First-principles data

| Compound | Space group | Case | Method | Remark | ΔE vs. lowest-energy terrace site [eV] |
|---|---|---|---|---|---|
| Cu | Fm-3m | adsorbed B* on the (111) facet, (1×1) (332) vicinal, B step (close-packed, triangular microfacet), w = 11.7 Å, step-site B with 1 + 2 + 2 Cu neighbours (foot + edge + terrace), B spacing along the step 7.6 Å | DFT-PBEsol | not checked against measurements | -0.91 |